DFT results

DFT-LDA gives a sheet of 1T-HfS2 (P-3m1) (3 layers) an electron effective mass m* of 0.42 m₀.
DFT (PBEsol) gives a two-dimensional structure of TiPt2Te2Se4 (remark: doubtful: the gap is so narrow that the bands may be inverted) an electron effective mass m* of 0.58 m₀.
r2SCAN meta-GGA gives orthorhombic BaSrZrTiO6 (Pmmm, No. 47) an electron effective mass m* of 0.66 m₀.
PBE+D3(BJ) predicts that Mo3WSe12 (P4) (remark: doubtful: the gap is so narrow that the bands may be inverted) has an electron effective mass m* of 0.30 m₀.
DFT (PBE) gives a sheet of WSSe (R3m) (2 layers) an electron effective mass m* of 0.66 m₀.